Computed values

[r2SCAN+rVV10] free-standing (011) slab of nonpolar orthorhombic (Pbcn) Hf0.5Zr0.5O2 with 8 cation layers, indices based on a 4.9 × 5.7 × 5.2 Å unit cell, layered Hf/Zr ordering, bare surfaces (remark: this method missed its lab check): relative change in interlayer spacing from the bulk value for cation layers 1 and 2 (layer 1 at the face with the higher vacuum level) = -19.5 %, relative change in interlayer spacing from the bulk value for cation layers 2 and 3 (layer 1 at the face with the higher vacuum level) = 3.1 %, relative change in interlayer spacing from the bulk value for cation layers 3 and 4 (layer 1 at the face with the higher vacuum level) = 3.3 %, relative change in interlayer spacing from the bulk value for cation layers 4 and 5 (layer 1 at the face with the higher vacuum level) = -4.4 %, relative change in interlayer spacing from the bulk value for cation layers 5 and 6 (layer 1 at the face with the higher vacuum level) = 3.8 %, relative change in interlayer spacing from the bulk value for cation layers 6 and 7 (layer 1 at the face with the higher vacuum level) = 1.7 %